First-principles data

Formula	Space group	Case	Theory	Remark	Result
GaN	-	fluorine–hydrogen complex (Fᵢ–Hᵢ), charge 0, Cs symmetry, local vibrational mode: the 4th highest of 8	DFT (r2SCAN)	may lie within the host's longitudinal optical band	wave number within the harmonic approximation 780 cm-1; harmonic vibrational frequency with one ¹⁴N atom 1.01 Å from the defect's H replaced by ¹⁵N 766 cm-1
bare silicon (001) surface with a 2×1 reconstruction	-	gain peak (mostly the symmetric Si-H stretch of SiH2 bonded to two Ge) in the infrared difference spectrum (after less before, reacting groups only, field normal to the surface, 20 cm-1 line width) of the step SiH2(g) → SiH2* (at neighbouring atoms of two dimers in one row (bare Ge and bare Ge)), 2.4 nm² cell	r²SCAN+rVV10	the product may have lower forms	wave number (harmonic) 2154 cm-1
clean Cu(111) surface	-	band of the C-C stretch of CH3 bonded to C (mixed with the rock of CH3 bonded to C; skeletal bend at S bonded to C and two Cu; one mode per cell) at the reacting site after the step EtSH → SEt* + H* (EtSH dissociates at a bond to H), 0.9 nm² cell	r²SCAN+rVV10	such values missed their lab check in r2SCAN+rVV10; the product may have lower forms	wave number (harmonic) 1060 cm-1; ν̃_harm with H replaced by ²H 897 cm-1
OH-covered monoclinic HfO₂(-111) (2.3 terminal OH nm⁻², 2.3 bridging OH nm⁻²)	-	band of the umbrella of CH3 bonded to N (2 modes per cell) at the reacting site after the step O-H* + SiMe2(NMe2)2 → O-SiMe2(NMe2)* + HNMe2, 1.3 nm² cell	r²SCAN+rVV10	such values missed their lab check in r2SCAN+rVV10; the product may have lower forms	intensity-weighted band center in the harmonic approximation 1446 cm-1
low quartz (SiO₂)	-	nitrogen interstitial (Nᵢ), charge -1, C1 symmetry, local vibrational mode: the only one, mainly a stretch of O-N, in a phonon gap	PBEsol at r²SCAN's lattice	its lab check passed, but had no case like this	wave number within the harmonic approximation 997 cm-1
gaseous As(O)H⁺	-	doublet, rearranged, cation of: hydridooxoarsenic	ωB97X-D3(BJ)	-	harmonic vibrational frequency of mode 1 of 3 (ascending order) 808 cm-1; harmonic vibrational frequency of mode 2 of 3 (ascending order) 902 cm-1; harmonic vibrational frequency of mode 3 of 3 (ascending order) 3703 cm-1
β-Si₃N₄(0001) with 6.0 NH₂/nm² and 6.0 NH/nm²	-	band of the umbrella of CH3 bonded to N (mixed with the antisymmetric deformation of CH3 bonded to N; 4 modes per cell) at the reacting site after the step N-H* + SiMe2(NMe2)2 → N-SiMe(NMe2)2* + CH4, 1.5 nm² cell	r²SCAN+rVV10	such values missed their lab check in r2SCAN+rVV10; the product may have lower forms	intensity-weighted band center in the harmonic approximation 1456 cm-1; ν̃_harm with H replaced by ²H 1104 cm-1
diamond-cubic Ge	Fd-3m	C on Ge's site next to interstitial H, at the measured lattice, charge -1, C3v symmetry, local vibrational mode: the 3rd highest of 4, 2-fold degenerate	hybrid DFT (HSE06)	-	vibrational wavenumber in the harmonic approximation using a cell with 64 sites and a single k point 608 cm-1
otherwise H-covered 3C-SiC(001)-2×1	-	band of the Si-H stretch of SiH bonded to two C and Si (one mode per cell) at the reacting site before the step C2H2(g) → C2H2* (at the two atoms of one dimer (bare Si and bare Si)), 1.5 nm² cell	DFT-PBEsol	-	wave number (harmonic) 2139 cm-1
amorphous Si₂N₂O surface carrying 1.7 × 10¹⁴ NH₂, 3.4 × 10¹⁴ OH and 3.4 × 10¹⁴ NH per cm²	-	band of the N-H stretch of hydrogen-bonded NH bonded to two Si (the lower in wavenumber of 2 such; one mode per cell), 1.2 nm² cell	DFT-PBEsol	such values missed their lab check in r2SCAN+rVV10; one small patch, and a learned potential made the glass	wave number (harmonic) 3246 cm-1
zinc-blende GaAs	F-43m	C on As's site next to interstitial H, charge 0, C3v symmetry, local vibrational mode: the highest of 4, mainly a stretch of C-H	RPBE at r²SCAN's lattice	-	vibrational wavenumber in the harmonic approximation using a cell with 64 sites and a single k point 2837 cm-1
monoclinic ordered Hf₀.₅Zr₀.₅O₂	Pc, monoclinic	tantalum–hydrogen complex (Ta_Hf–Hᵢ), polar orthorhombic phase, Hf and Zr in alternate (001) planes, charge 0, C1 symmetry, local vibrational mode: the highest of 3, mainly a stretch of Ta-H	HSE06 at r²SCAN's lattice	-	wave number within the harmonic approximation 1776 cm-1
gaseous TeI2	-	name: tellurium diiodide	ωB97X-D3(BJ)	-	harmonic vibrational frequency of mode 1 of 3 (ascending order) 66 cm-1; harmonic vibrational frequency of mode 2 of 3 (ascending order) 232 cm-1; harmonic vibrational frequency of mode 3 of 3 (ascending order) 235 cm-1
m-ZrO₂	-	interstitial oxygen (Oᵢ), charge 0, at a 3-fold site of O, C1 symmetry, local vibrational mode: the only one, mainly a stretch of O-O	DFT (r2SCAN)	its lab check passed, but had no case like this	wave number within the harmonic approximation 928 cm-1; harmonic vibrational frequency with ¹⁸O substituted for ¹⁶O at the defect O atom 902 cm-1; harmonic LVM frequency (¹⁸O instead of ¹⁶O on one atom 1.48 Å away from the defect oxygen) 901 cm-1
bare Ru(0001)	-	band of the bend of OH bonded to three Ru (2 modes per cell) at the reacting site after the step H2O → OH* + H* (H2O dissociates at a bond to H), 1.0 nm² cell	rev-vdW-DF2	such values missed their lab check in r2SCAN+rVV10; the product may have lower forms	intensity-weighted band center in the harmonic approximation 464 cm-1
2H-WSe₂	-	vacancy–hydrogen complex (V_Se–Hᵢ), 2H polytype, at the measured lattice, charge +1, C3v symmetry, local vibrational mode: the 2nd highest of 2, 2-fold degenerate	DFT-PBEsol	-	wave number within the harmonic approximation 817 cm-1
gaseous SbOCl⁺	-	doublet, cation of: chlorooxoantimony	ωB97X-D3(BJ)	-	harmonic vibrational frequency of mode 1 of 3 (ascending order) 158 cm-1; harmonic vibrational frequency of mode 2 of 3 (ascending order) 455 cm-1; harmonic vibrational frequency of mode 3 of 3 (ascending order) 692 cm-1
zinc-blende Si₀.₅Ge₀.₅	F-43m, cubic	boron–hydrogen complex (B_Ge–Hᵢ), an ordered alloy, charge 0, C3v symmetry, local vibrational mode: the highest of 6, an asymmetric B-H-Si stretch	DFT (r2SCAN)	rough, as the stretch pulls hard on its neighbours	wave number within the harmonic approximation 1875 cm-1; vibrational wavenumber in the harmonic approximation using a cell with 64 sites and a single k point 1874 cm-1; harmonic vibrational frequency of the deuterated defect (H → D) 1338 cm-1
HfSiO4	I41/amd	P on Si's site next to interstitial H, charge 0, Cs symmetry, local vibrational mode: the highest of 6, mainly a stretch of P-H	RPBE at r²SCAN's lattice	rough, as the stretch pulls hard on its neighbours	wave number within the harmonic approximation 2564 cm-1
α-Al₂O₃	-	nitrogen interstitial (Nᵢ), charge -1, C1 symmetry, local vibrational mode: the highest of 2, mainly a stretch of O-N	RPBE at r²SCAN's lattice	its lab check passed, but had no case like this	wave number within the harmonic approximation 998 cm-1
hydroxylated bixbyite-phase In₂O₃(111) with 3.4 × 10¹⁴ bridging OH per cm²	-	band of the O-H stretch of OH bonded to two In (one mode per cell) at the reacting site before the step O-H* + SiMe3(NMe2) → O-SiMe3* + HNMe2, 1.8 nm² cell	DFT-PBEsol	such values missed their lab check in r2SCAN+rVV10	wave number (harmonic) 3702 cm-1
ZnO	-	substitutional magnesium impurity at the zinc site (Mg_Zn), charge 0, C3v symmetry, local vibrational mode: the 2nd highest of 2, in a phonon gap	HSE06 at r²SCAN's lattice	its lab check passed, but had no case like this	wave number within the harmonic approximation 312 cm-1